Calculated properties

A neutral Zn vacancy (site 2 of 3) in Zn6S2Se3Te [P-4m2] (24-atom cell) was studied in HSE06 (remark: doubtful: the cell, or its vacuum, may be too small for this result), where its computed widest DOS gap near the Fermi level E_F equals 1.379 eV and its computed HOMO-LUMO gap equals 1.379 eV.
Within PBEsol+DMFT, tetragonal BiNbSi [P4/nmm] is found to have a largest lasting magnetic moment of any d shell in the paramagnetic regime of 0.000 Bohr magnetons, a max. d-shell μ_inst of 1.730 Bohr magnetons and a ratio of the quasiparticle effective mass to the band mass of 1.077.
Within r2SCAN, monoclinic CaGe2O8Pb3 [C2] (remark: doubtful) is found to have a hole effective mass (harmonic mean over directions) of 1.883 m_e.
Within LAK, the (110) surface of Fr4TlBr5 [I4] (16.0 Å film) is found to have an electron affinity χ of 1.14 eV.
A sheet of W2Mo3S9Se [Cm] (2 layers) was studied in HSE06+D3(BJ), where its computed energy gap equals 1.67 eV.
The (11-20) surface of Cd2HgSSe2 [P3m1] (10.6 Å film) was studied in vdW-DF-cx, where its ionization energy equals 5.63 eV.
Within r2SCAN, the (110) facet of orthorhombic Pd3Se [Cmcm] (4.5 Å thick layer) is found to have an average nearest-neighbor distance of 2.419 Å, a film thickness measured between the outermost atomic centers of 3.974 Å and a minimum interatomic distance of 2.410 Å.
Within PBEsol, a Re atom occupying a Mn lattice site in monoclinic Al2Au3Mn [C2/m] (1 in every 6 substituted) (remark: not the ground state) is found to have a lattice constant a of 4.375 Å, a lattice constant b of 13.37 Å, a lattice parameter c of 6.505 Å, a ⟨d⟩ from the doped site to its 14 NNs of 2.902 Å and a volume change per atom of 0.785 %.